{"compound": "InGaZnO₄ (amorphous)", "system": "Ga atom (bonded to 5 O; 3.82 Å from the defect) at an O vacancy (charge +2; the missing O was bonded to 2 In and 1 Zn; nearest metals Zn at 2.1 Å, In at 2.2 Å, In at 2.4 Å, Ga at 3.1 Å and Ga at 3.4 Å)", "method": "r2SCAN meta-GGA", "remark": "not checked against measurements; a learned potential made the glass; without the cell's charged background, about 0.2 eV higher per unit of positive charge; with the core hole its sign may differ", "Ga 1s XPS binding energy shift (initial-state approximation) referenced to the mean of all Ga sites in the defect-free film [eV]": 0.19, "initial-state Ga 1s core-level shift (CLS) from the same atom's binding energy in the pristine structure [eV]": 0.09}